Computed values

- Ru2Co3, (001) film, about 13 Å thick ({110} on the underlying cubic axes), with Pd for the outermost Ru: vdW-DF-C09 computed E_gap 0.00 eV
- PdAu6Cu (P4/mmm): r2SCAN D(E) averaged from about 0.4 eV below to about 0.4 eV above EF 0.296 states/eV per atom
- Ti2ZnAl3 (100) surface (Cmmm), thickness t = 7.7 Å: HSE12s (remark: doubtful: it includes the strain energy of another functional's geometry) specific surface energy 1.99 J/m2
- FePd2Cu, film, in (100) orientation,, ~8 Å thick ({110} of the parent tetragonal lattice), outermost Cu replaced by Ag: PBEsol D(E) averaged from about 0.2 eV below to about 0.2 eV above EF 0.802 states/eV per atom, spin polarization ratio near the Fermi energy -61.72 %, highest spin magnetic moment among all atomic sites 3.266 μ_B
- TlCNS (010) surface (Pbcm), thickness t = 6.7 Å: HSE06 electron affinity (EA) 3.25 eV
- Hf4InC2Sb (P-6m2): r2SCAN+SOC (remark: doubtful: it includes the strain energy of another functional's geometry) heat of formation -0.85 eV atom⁻¹
- MgScZn3 (001) surface (Cmcm), thickness t = 8.7 Å: HSE06 computed E_gap 0.00 eV
- Tl2MnCl2Br4 (101) surface (I4/mmm), thickness t = 17.1 Å: HSE06 net magnetization 0.33 μB/atom